formula, symmetry, method, "computed excess of the least direct gap over the band gap by G0W0, before the exciton [eV]"
triclinic C14H6N6Se, P-1, G0W0 from r²SCAN, 0.02